PbSnSeTe (R3m) by hybrid DFT (HSE06) -> calculated min. direct gap 0.353 eV
In8Au3Cu (Pm-3m) by DFT (r2SCAN) -> volume 23 Å3/atom
AlMoNb2C2 (P63mc) by DFT (PBEsol) -> room-temperature resistivity 54 micro-ohm cm
B5P2As2Sb (R3m) by DFT-LDA -> calculated min. direct gap 1.906 eV
HgMgS2 (C2/m) by HSE06@PBE -> calculated VBM–CBM gap 2.6 eV
BiLi2CsBr6 (R-3), +0.5% (10-10) biaxial strain by DFT (r2SCAN) -> volume 38 Å3/atom
ZnHgCdMg2S5 (Cm) by BLYP+D3(BJ) -> volume 23 Å3/atom
CsCl-type AlIr, -1.5% strain applied along the [001] axis by DFT (r2SCAN) -> lowest Γ-point phonon frequency excluding acoustic modes (imaginary reported as negative) 297.1 cm⁻¹
MoTaSe2Te2 (P3m1), +1.6% (0001) biaxial strain by r2SCAN+rVV10 -> density of states N(E) averaged over approximately EF ± 0.2 eV 0.484 states/eV per atom, strain energy 6.747 meV per atom, avg. in-plane stress (+ = tension) 2.737 GPa
Bi2CrInO6 (R3) by DFT (r2SCAN) -> effective mass of electrons 0.61 m_0
MgPb2SSe2 (P-3m1) by DFT (PBEsol) -> bulk modulus B 59 GPa
cadmium metagermanate ilmenite by DFT (r2SCAN) -> lowest Γ-point phonon frequency excluding acoustic modes (imaginary reported as negative) 113.6 cm⁻¹, mean electronic dielectric constant ε∞ 4.200, isotropically averaged refractive index n(λ → ∞) 2.050, extraordinary minus ordinary refractive index 0.008
SrIrAs (P63/mmc) by DFT-LDA -> lowest Γ-point phonon frequency excluding acoustic modes (imaginary reported as negative) 54.55 cm⁻¹
Cu2La2Mg2Si3Ge (C2), at the lattice parameters of Mg2La2Ag2Si3Ge by PET-MAD-S 1.6 (machine-learned potential) (remark: without LO-TO splitting) -> highest optical phonon frequency at Γ 342 cm⁻¹
BiRb2Cs (Fm-3m) by SG4 -> volume 46 Å3/atom
SnSSe (P21/m) by SOGGA -> calculated min. direct gap 0.925 eV